Computed values

formula & case & theory & remark & result \\
\hline
otherwise unpassivated Si(001)-(2×1) & reaction SiH2Cl* → SiH2* + Cl* (decomposition of an adsorbed fragment; the group's Cl moves to a surface Si atom that is three or more bonds from its site, and its Si atom bonds to a surface Si atom that is two bonds from its site) at the two atoms of one dimer (Si-SiH2Cl and Si-Cl), 2.36 nm² supercell & transition-state theory on r²SCAN+rVV10 & this method missed its lab check on barriers; a state with two lone dangling bonds may have a lower, spin-polarized form & base-10 logarithm of the barrier-crossing rate constant in s⁻¹ at 400 °C 7.2; base-10 logarithm of the barrier-crossing rate constant in s⁻¹ at 600 °C 8.3; base-10 logarithm of the barrier-crossing rate constant in s⁻¹ at 800 °C 8.9; base-10 logarithm of the barrier-crossing rate constant in s⁻¹ at 1000 °C 9.4 \\
SnF$_4$ surface with (001) orientation & reaction Sn(SCH3)3* + F* → Sn vacancy + SnF(SCH3)3(g) at a top Sn atom (originally bonded to 6 F), 1.65 nm² supercell & r²SCAN+rVV10 & not checked against measurements; a state may be metastable & energy change on desorption of the etch product 3.84 eV \\